{"compound": "trigonal Y₃PdZn₃Si₂", "space_group": "P31m", "system": "neutral missing Zn atom, 27-site supercell, all Δμ = 0 relative to the elemental phases", "method": "MS-PBEl", "remark": "doubtful: it includes the strain energy of another functional's geometry", "ΔEf [eV]": 1.7}
{"compound": "trigonal HfPt₄Se₁₀", "space_group": "P3̄m1", "system": "neutral interstitial Pt, 45-site supercell, all Δμ = 0 relative to the elemental phases", "method": "PET-OMAD-S (machine-learned potential)", "remark": "doubtful: it includes the strain energy of another functional's geometry", "ΔEf [eV]": 0.6}
{"compound": "TaCr3Al2C2", "space_group": "P3m1", "system": "neutral O interstitial, 32-atom cell, from the pure elements", "method": "HSE06", "remark": "doubtful: it includes the strain energy of another functional's geometry", "ΔEf [eV]": -2.0}
{"compound": "triclinic Zr₅N₂", "space_group": "P1̄", "system": "neutral O interstitial defect, 28-atom simulation cell, N-rich chemical potentials", "method": "r2SCAN", "ΔEf [eV]": -5.5}